Computed values

Q: What does DFT (r2SCAN) give for a neutral vacant Ni site (Va(Ni)) in YNi2In (P63/mmc) (calculated in a cell of 32 atoms)?
A: The average displacement of first-nearest-neighbor atoms away from the defect site is 0.021 Å and the largest displacement magnitude among host-lattice atoms is 0.204 Å.